First-principles data

With DFT-r2SCAN, we obtain for β-lead dioxide [P42/mnm, tetragonal] a crystal density of 9.39 g/cm³, an energy above the lowest-energy combination of other phases of -45 meV/atom, an E_coh of 3.80 eV per atom and an electronic density of states at the Fermi level N(E_F) of 0.04 per eV per atom. Experiment gives it a density of 9.3 g/cm³ and a cohesive energy of 3.3235 eV per atom (tetragonal, 0 K).
Calculations on VMnSi [P-62m, hexagonal] with DFT-r2SCAN yield a crystal density of 5.82 g/cm³, an energy above the lowest-energy combination of other phases of 41 meV/atom, an E_coh of 4.63 eV per atom and an electronic density of states at the Fermi level N(E_F) of 0.65 per eV per atom.